Simulation summary

crystal  space group  method  result
Rh3SrC  Pm-3m, cubic  r2SCAN  ε2 at 0.5 eV excluding the intraband (Drude) term 17; ε2 at 0.75 eV excluding the intraband (Drude) term 14; ε2 at 1 eV excluding the intraband (Drude) term 14; ε2 at 1.25 eV excluding the intraband (Drude) term 23; ε2 at 1.5 eV excluding the intraband (Drude) term 28; ε2 at 2 eV excluding the intraband (Drude) term 28
BiAlP2O8  C2/m, monoclinic  r2SCAN  conduction-band density-of-states effective mass 4.9 m₀; CB effective density of states at room temperature 2.7e+20 cm⁻³; E_CB2 − E_CB1 0.99 eV; mh* 2.2 m₀; DOS effective mass m*_DOS (holes) 5.3 m₀; valence-band effective DOS at room temperature 3.1e+20 cm⁻³